Compound  Space group  System  Theory  Remark  Result
Au2Al  #36  (010) facet, 8.8 Å thick film  AM05  -  electron work function 4.47 eV
Cs2NbSeCl5  #107  -  PBEsol  -  Debye temperature derived from elastic moduli 133.0 K
Sc4BBrCl4  #12  neutral Sc monovacancy (V_Sc) (next to 2 B, 2 Br and 2 Cl), 30-atom host supercell, chemical potentials taken from the elemental phases  PBEsol  -  formation energy E_f 3.19 eV
Sr2Au  #58  (001) facet, 6.7 Å thick film  PBEsol  -  E_surf 0.56 J/m2
ZrNi5Si  P4/mmm  -  HSE06  -  density of states within about 0.4 eV of the Fermi energy 0.241 states/eV per atom
MnIn2GeO6  #146  neutral antisite In on the Mn sublattice (In_Mn), 40-atom supercell  PBEsol+DMFT  -  largest local d moment surviving at long times in the paramagnet 4.836 Bohr magnetons; largest instantaneous d-shell magnetic moment 4.853 Bohr magnetons
ScAgAs2  -  (101) surface slab, thickness ≈ 11 Å, indices referred to the ordered cell  HSE06  -  density of states within about 0.2 eV of the Fermi energy 0.328 states/eV per atom
ScHf4N4  I4/m  neutral N vacancy, 36-atom cell  PBEsol  -  density of states within about 0.4 eV of the Fermi energy 0.376 states/eV per atom
Mg6GaSn  #123  neutral antisite Ga on the Mg sublattice (Ga_Mg) (next to 4 Ga and 8 Mg), 32-atom host supercell, chemical potentials taken from the elemental phases  PBEsol  -  formation energy E_f -0.17 eV
ordered W0.6Mo0.4  #166  (0001) facet, 9.1 Å thick film  r2SCAN  -  density of states within about 0.2 eV of the Fermi energy 0.625 states/eV per atom
LaTa2N4  #63  neutral N monovacancy (V_N) (next to 2 Ta), 42-atom supercell  HSE03  -  density of states within about 0.4 eV of the Fermi energy 0.189 states/eV per atom
Sr2YScAg2S2Se4  #12  -  BLYP  -  volume per atom 25.9 Å3/atom
SrZn3Ga2  #191  neutral antisite Zn on the Ga sublattice (Zn_Ga), 36-atom supercell  r2SCAN  -  density of states within about 0.4 eV of the Fermi energy 0.296 states/eV per atom
In6GaSb7  #12  Zn dopant on an In site (Zn_In) (site 1 of 3), 1-in-18 replacement  LDA  doubtful: it includes the strain energy of another functional's geometry  energy of substitution 0.46 eV
Tb2BiO2  #139  -  r2SCAN+SOC  -  net magnetization 2.37 μB/atom
Lu2BiO2  -  (101) surface slab, thickness: approx. 7 Å, indexing: ordered cell, substitution: Sc for outermost Lu  HSE06  -  computed energy band gap 0.00 eV
CoPdGe4  R-3m  Ga substituting for Co, 1 in 4  r2SCAN+rVV10  -  energy of substitution 1.32 eV
GdMnSb2O8  P2  -  PBEsol  -  mass per unit volume 6.700 g/cc; mean NN distance 1.989 Å; unit cell dimension a 4.977 Å; b-axis length 5.612 Å; lattice parameter c 5.217 Å; cell angle beta (conventional cell) 96.85 deg
La2Pd3InSi4  #115  neutral Si monovacancy (V_Si) (site 3 of 3), 30-atom supercell  r2SCAN  -  mean outward displacement of first-shell atoms from the defect site -0.035 Å; largest host-atom relaxation distance 0.420 Å
ScV4Ru5  P4/mmm  (101) surface, 11.8 Å film  GAM  -  electron work function 3.86 eV
Ni2InBi  #187  neutral Bi monovacancy (V_Bi) (site 1 of 2), 36-atom supercell  r2SCAN+SOC  -  density of states within about 0.4 eV of the Fermi energy 0.655 states/eV per atom
Mg4La2IrRh  Amm2  (010) surface, 6.2 Å film  PBEsol  -  density of states within about 0.2 eV of the Fermi energy 0.668 states/eV per atom
Ca2Pt2Cd  -  (010) surface slab, thickness ≈ 9 Å, Ni substituted for the outermost Pt  HSE06  -  computed energy band gap 0.00 eV
MgSc2Pd3  #123  (101) facet, 9.3 Å thick film  r2SCAN  -  density of states within about 0.2 eV of the Fermi energy 0.521 states/eV per atom